## MoW3Se2Te6 (Pmm2)
rev-vdW-DF2 results
enthalpy of mixing ΔH_mix from the Pmm2 end members Mo2SeTe3 and W2SeTe3: 4.850 meV atom⁻¹

## WMo3Se2Te6 (Pmm2)
rev-vdW-DF2 results
enthalpy of mixing ΔH_mix from the Pmm2 end members Mo2SeTe3 and W2SeTe3: 3.736 meV atom⁻¹